First-principles data

Formula  Space group  System  Method  Remark  Result  expt.
fluorinated wz-ZnO(10-10), 11.9 F nm⁻²  -  reaction Zn(PMe3)2* + 2 F* → Zn vacancy + ZnF2(PMe3)2(g) at a top Zn atom (originally bonded to 4 F and 1 O), surface area of 1.34 nm² per cell  rev-vdW-DF2//r2SCAN+rVV10  not checked against measurements; a state may be metastable; the surface is metastable, as it has a lower form  E_des of the etch product 3.16 eV  -
beta-Ga2O3  C2/m  Ge on Ga's site next to interstitial O, charge -1, on the Ga site with 4 O at 1.84 to 1.87 Å, atom: Ga with 5 O at 1.87 to 1.95 Å, 1.9 Å from the defect  HSE06 ΔSCF on r2SCAN geometries  such values missed their lab check, which had only other elements  Ga 2p BE shift referenced to the same crystallographic site in the pristine host -0.77 eV; Ga 2p core-level shift with respect to the site-averaged pristine bulk value -0.73 eV  -
the gas-phase dissociation WO⁺ → W + O⁺  -  -  ωB97M-V//ωB97X-D3(BJ)  not checked against measurements; includes a large, rough spin-orbit shift; a ground state's spin is unsure  energy of dissociation at 0 K 13.03 eV  -
gas-phase reaction Ta(NtBu)(OiPr)3 → Ta(NtBu)(OH)(OiPr)2 + propene  -  -  ωB97M(2)//PBE0-D3(BJ)  not checked against measurements  molar enthalpy of reaction, Δ_rH_m, at 298 K 77.7 kJ/mol  -
adsorbate-free Cu(111)  -  surface Cu atom (bonded to 9 Cu, and to Mo of the adsorbate; 0.1 Å below the adsorbate-free surface's top heavy atom) beside intact adsorbed MoOCl4, adsorption density 1.14 nm⁻²  r2SCAN on r2SCAN+rVV10 geometries  at best metastable, as a reacted form is lower  atoms-in-molecules (AIM) charge on Cu in the ground state -0.02 e; net Bader charge of the core-ionized copper atom, core-hole charge included 0.47 e  -
amorphous InGaZnO4 with 6.9 OH/nm²  -  reaction HfCl4 → HfCl3* + Cl* at a full inhibitor layer of aniline (bound by aniline + OH* → C6H6N* + H2O; 4.3 per nm²), A = 1.16 nm² per cell  rev-vdW-DF2//r2SCAN+rVV10  not checked against measurements; an unconfirmed saddle; one patch of a glass that a learned potential made; the slab has a lower form  ETS relative to the separated reactants 1.22 eV; reaction barrier from the adsorbed state 1.66 eV; transition-state energy difference between the inhibited and uninhibited surfaces (inhibited − uninhibited, each at its best site) 2.73 eV  -
anatase TiO2  I41/amd  Al on Ti's site, charge -1, atom: Ti with 6 O at 1.87 to 2.00 Å, 3.7 Å from the defect  HSE06 ΔSCF on r2SCAN geometries  such values missed their lab check, which had only other elements  Ti 2p core-level shift relative to the perfect crystal -0.15 eV  -
Ni6Si2B  P-62m  -  r2SCAN  -  unit-cell parameter a 6.071 Å; lattice parameter c 2.818 Å  a = 6.105, c = 2.895 Å (Fe2P type)